Computed values

A free-standing [2-1-10] NW (diameter 0.85 nm) of IrAl₃ (space group P6₃/mmc) (16 atoms per repeat, as Al12Ir4, 300 K, current along the wire) was studied in DFT-r2SCAN (remark: not checked against measurements; partly reconstructed from the ideal cut), where its ballistic conductance equals 3.30 G₀, its ballistic conductance per cross-sectional area equals 0.447 ×10¹⁵ S/m², its ratio to the bulk's ballistic conductance per area equals 1.90 and its ratio to the bulk's conductivity (at the same constant relaxation time) equals 2.21. A free-standing [110] NW (diameter 0.97 nm) of HfAl₃ (space group I4/mmm) (D022 structure, 24 atoms per repeat, as Al18Hf6, 300 K, current along the wire) was studied in PBEsol on rescaled r2SCAN geometries (remark: not checked against measurements), where its ballistic conductance (Fermi level shifted by -0.2 eV) equals 2.74 G₀, its ballistic conductance (Fermi level shifted by -0.1 eV) equals 3.79 G₀, its ballistic conductance (Fermi level shifted by +0.1 eV) equals 4.87 G₀ and its ballistic conductance (Fermi level shifted by +0.2 eV) equals 3.98 G₀. Within PBEsol on rescaled r2SCAN geometries, a free-standing 1.35 nm diameter [110] nanowire of CoSi (space group P213) (84 atoms per repeat, as Co42Si42, 300 K, current along the wire) (remark: not checked against measurements) is found to have a ballistic conductance (Fermi level shifted by -0.2 eV) of 2.04 G₀, a ballistic conductance (Fermi level shifted by -0.1 eV) of 2.28 G₀, a ballistic conductance (Fermi level shifted by +0.1 eV) of 2.12 G₀ and a ballistic conductance (Fermi level shifted by +0.2 eV) of 2.54 G₀. Within PBEsol + non-self-consistent spin-orbit coupling on rescaled r2SCAN geometries, a free-standing [100] NW (diameter 0.59 nm) of AlNb₃ (space group Pm-3n) (8 atoms per repeat, as Al2Nb6, 300 K, current along the wire) (remark: not checked against measurements; functionals differ widely on its moments; run without spin, though it may be magnetic) is found to have a ballistic conductance of 4.48 G₀, a ballistic conductance per cross-sectional area of 1.30 ×10¹⁵ S/m², a ratio to the bulk's ballistic conductance per area of 1.44 and a ratio to the bulk's conductivity (at the same constant relaxation time) of 1.85. A free-standing 0.56 nm diameter [111] nanowire of Ni (space group Fm-3m) (14 atoms per repeat, 300 K, current along the wire) was studied in DFT-PBEsol (remark: not checked against measurements; a lower magnetic state may have been missed), where its ballistic conductance (Fermi level shifted by -0.2 eV) equals 3.37 G₀, its ballistic conductance (Fermi level shifted by -0.1 eV) equals 3.02 G₀, its ballistic conductance (Fermi level shifted by +0.1 eV) equals 2.11 G₀ and its ballistic conductance (Fermi level shifted by +0.2 eV) equals 2.38 G₀. A free-standing [110] NW (diameter 0.99 nm) of Al₃Os₂ (space group I4/mmm) (25 atoms per repeat, as Al15Os10, 300 K, current along the wire) was studied in PBEsol + non-self-consistent spin-orbit coupling on rescaled r2SCAN geometries (remark: not checked against measurements; partly reconstructed from the ideal cut; functionals differ widely on its moments), where its ballistic conductance equals 3.82 G₀, its ballistic conductance per cross-sectional area equals 0.381 ×10¹⁵ S/m², its ratio to the bulk's ballistic conductance per area equals 0.687 and its ratio to the bulk's conductivity (at the same constant relaxation time) equals 0.312. Within RPBE on rescaled r2SCAN geometries, a free-standing [111] NW (diameter 0.87 nm) of OsSi (space group Pm-3m) (24 atoms per repeat, as Os12Si12, 300 K, current along the wire) (remark: not checked against measurements) is found to have a ballistic conductance of 7.39 G₀, a ballistic conductance per cross-sectional area of 0.937 ×10¹⁵ S/m², a ratio to the bulk's ballistic conductance per area of 1.89 and a ratio to the bulk's conductivity (at the same constant relaxation time) of 0.688. A free-standing [110] NW (diameter 0.56 nm) of Al₂Pt (space group Fm-3m) (6 atoms per repeat, as Al4Pt2, 300 K, current along the wire) was studied in PBEsol on rescaled r2SCAN geometries (remark: not checked against measurements; partly reconstructed from the ideal cut; very sensitive to the Fermi level), where its ballistic conductance equals 3.56 G₀, its ballistic conductance per cross-sectional area equals 1.12 ×10¹⁵ S/m², its ratio to the bulk's ballistic conductance per area equals 1.26 and its ratio to the bulk's conductivity (at the same constant relaxation time) equals 0.836.